Simulation summary

PtPd4Cu4 (1 1 0) surface [I4/mmm], d_slab = 11.4 Å
functional: r²SCAN
surface energy: 1.67 J/m²

NiAs-type MgTe (11-20) surface, d_slab = 6.3 Å
functional: r²SCAN
surface energy: 0.51 J/m²

LaNiCuSi2 [I-4m2], (100) surface, 4.1 Å film
functional: HISS
remark: doubtful: it includes the strain energy of another functional's geometry
surface energy: 1.54 J/m²

Sr2La2O5 (0 0 1) surface [Cmce], d_slab = 10.2 Å
functional: PBEsol
surface energy: 1.34 J/m²

RhCo [I41/amd], (001) surface, 12.9 Å film
functional: PET-OMat-S (machine-learned potential)
surface energy: 2.34 J/m²

Nb8Fe (0 1 0) surface [Fmmm], d_slab = 19.4 Å
functional: HSE06
remark: doubtful: it includes the strain energy of another functional's geometry
surface energy: 2.42 J/m²

YPd2Sn2 (1 0 0) surface [P4/nmm], d_slab = 6.6 Å
functional: HSE06
remark: doubtful: it includes the strain energy of another functional's geometry
surface energy: 1.06 J/m²

Pb7S2Se2Te3 (1 0 0) surface [P-1], d_slab = 8.9 Å
functional: PBEsol
surface energy: 0.43 J/m²

AgSnBi (1 0 0) surface [I4mm], d_slab = 6.7 Å
functional: OFR2
remark: doubtful: it includes the strain energy of another functional's geometry
surface energy: 0.45 J/m²

NaAcPb2S4 (1 0 0) surface [I4/mmm], d_slab = 14.8 Å
functional: PBEsol
surface energy: 0.38 J/m²

V9W [P21/m], (010) surface, 8.4 Å film
functional: r²SCAN+SOC
remark: doubtful: it includes the strain energy of another functional's geometry
surface energy: 2.72 J/m²

MnAg3S4 (1 0 0) surface [I-42m], d_slab = 14.0 Å
functional: r²SCAN
surface energy: 0.44 J/m²

Ti2TaMn (1 1 0) surface [P4/mmm], d_slab = 16.8 Å
functional: HISS
remark: doubtful: it includes the strain energy of another functional's geometry
surface energy: 2.72 J/m²

SrAg2Te2 (0 0 1) surface [C2/c], d_slab = 6.8 Å
functional: LDA
remark: doubtful: it includes the strain energy of another functional's geometry
surface energy: 0.29 J/m²

AgIn5 (0 1 0) surface [Cmmm], d_slab = 6.5 Å
functional: MACE-MPA-0 (machine-learned potential)
surface energy: 0.32 J/m²

Cd2Zn2S3Te [R3m], (11-20) surface, 4.0 Å film
functional: r²SCAN+SOC
remark: doubtful: it includes the strain energy of another functional's geometry
surface energy: 0.22 J/m²